Nb4ZnSi7 (space group C2) was studied in r2SCAN meta-GGA, where its shear modulus G equals 127.7 GPa and its Young's modulus E equals 308 GPa.
Within r2SCAN+rVV10, antimony arsenide (SbAs) (space group Pnma, No. 62) is found to have a compression modulus of 29 GPa.
Within r2SCAN+rVV10, Sb2SiSe5 (space group P-1, No. 2) is found to have a density of 4.98 g/cm³, an energy relative to competing phases of 5 meV per atom and an E_coh of 3.35 eV per atom.
Within r2SCAN meta-GGA, calcium niobium sulfide (CaNb2S6) (space group P-1, No. 2) is found to have a largest atomic magnetic moment of 0.29 Bohr magnetons, a magnetization of 0.00 T, an abs(P(E_F)) of 0.00 % and an energy by which FM order is favored over the best competing order of -9 meV per magnetic atom.
Within r2SCAN meta-GGA, ε-iron monosilicide (along: 1 0 0) is found to have an ideal strength in ⟨100⟩ tension of 21.4 GPa and a critical strain at the ideal tensile strength of 18 %.
zinc tungsten oxide (ZnWO3) (space group C2/m, No. 12) was studied in r2SCAN+U, where its energy gain ΔE of the lowest spin order identified, collinear or noncollinear, vs. the candidate's own order equals 0.0 meV per magnetic atom, its energy gain of noncollinear order at fixed geometry equals 0.0 meV per magnetic atom, its noncollinear stabilization energy relative to the most stable collinear configuration equals 0.0 meV per magnetic atom, its stabilisation energy of non-coplanar magnetic order with respect to the lowest-energy planar or collinear order equals 0.0 meV per magnetic atom, its stabilization energy of the lowest collinear or noncollinear state relative to the ferromagnet equals 128 meV per magnetic atom and its magnetisation μ₀M with spins free to rotate equals 0.00 T.
The (11-20) surface of SrNiPd4 intermetallic (space group P-6m2, No. 187) was studied in r2SCAN meta-GGA, where its surface energy equals 1.39 J/m2.
the ordered Mg0.5Zn0.5Se(120) surface (space group Pna21, No. 33) was studied in r2SCAN meta-GGA, where its surface energy equals 0.43 J/m2.
Within r2SCAN meta-GGA, copper niobium platinum sulfide (CuNbPtS4) (space group I-4, No. 82) is found to have a compression modulus of 30 GPa.
HfAlC (space group Pmma) was studied in r2SCAN meta-GGA, where its E_form equals -0.69 eV per atom.
Within r2SCAN+rVV10, CuWO3(NO3) (space group P-62m) is found to have a net magnetization of 0.00 μ_B/atom.
α-aluminum orthoarsenate was studied in the RPA on formation and cohesion (on r2SCAN's orbitals), where its RPA formation energy equals -2.29 eV per atom and its RPA atomization energy per atom equals 4.93 eV per atom. When it is measured, the formation enthalpy is -1431.1 kJ/mol (298.15 K).
Within HSE06 hybrid DFT, GdLuY2RuBr5 (space group P42/nnm, No. 134) is found to have a calculated band gap of 0.60 eV.
Within r2SCAN meta-GGA, CuBe2GaSe4 (space group I-4) is found to have a V/N of 19.3 A^3/atom.
Within r2SCAN+rVV10, copper magnesium aluminum telluride (CuMgAlTe3) (space group Cc, No. 9) is found to have a density of 4.74 g/cm³, an energy relative to competing phases of 26 meV per atom and an E_coh of 3.45 eV per atom.
CaCr2Bi2 intermetallic (space group P21/m, No. 11) was studied in r2SCAN meta-GGA, where its net magnetization equals 0.00 μ_B/atom.
PdHf2O5 (space group P21/c) was studied in r2SCAN meta-GGA, where its net magnetization equals 0.00 μ_B/atom.
Hf2Mn3Al intermetallic (space group P63/mmc, No. 194) (double counting: fixed, bands: pbesol, kelvin: 600) was studied in PBEsol+DMFT at 600 K with a fixed double counting, paramagnetic, where its paramagnetic DMFT band gap equals 0.0 eV, its ratio of the DMFT effective mass to the band mass equals 2.74, its electronic specific heat coefficient γ per formula unit from dynamical mean-field theory equals 35.6 mJ/(mol K²), its largest long-time local moment (z component, paramagnetic DMFT) equals 1.41 Bohr magnetons and its largest equal-time local moment ⟨m_z²⟩^(1/2) from dynamical mean-field theory (DMFT) equals 2.51 Bohr magnetons.
copper iron gallium oxide (Cu3FeGa4O9) (space group P-6m2, No. 187) was studied in r2SCAN+U, where its energy gain ΔE of the lowest spin order identified, collinear or noncollinear, vs. the candidate's own order equals 24.8 meV per magnetic atom, its energy gain of noncollinear order at fixed geometry equals 31.0 meV per magnetic atom, its angle between the closest noncollinear magnetic moments equals 120 °, its noncollinear stabilization energy relative to the most stable collinear configuration equals 24.8 meV per magnetic atom, its stabilisation energy of non-coplanar magnetic order with respect to the lowest-energy planar or collinear order equals 0.0 meV per magnetic atom and its stabilization energy of the lowest collinear or noncollinear state relative to the ferromagnet equals 433 meV per magnetic atom.
Within r2SCAN meta-GGA, nickel orthogermanate (Ni2GeO4) (space group Fd-3m, No. 227) is found to have a net magnetization of 0.00 μ_B/atom.
Within r2SCAN+U, cobalt metaborate (CoB2O4) (space group Cc, No. 9) is found to have a net magnetization of 0.00 μ_B/atom.
Within r2SCAN meta-GGA, alpha-silver orthovanadate is found to have an E_form of -1.24 eV per atom.
Within r2SCAN meta-GGA, La2AlO4 (space group P-1) is found to have an E_form of -3.41 eV per atom.
Within r2SCAN+rVV10, Bi2Mg9Te6 (space group P-4m2) is found to have a net magnetization of 0.00 μ_B/atom.